Simulation summary

Task: estimate the B3LYP result for Ca9Sn2GeO3 (P-3m1, trigonal) (remark: doubtful: it includes the strain energy of another functional's geometry).
Answer: energy of mixing ΔE_mix (reference states: Ca3SnO and Ca3GeO, both in space group Pm-3m) 3.125 meV per atom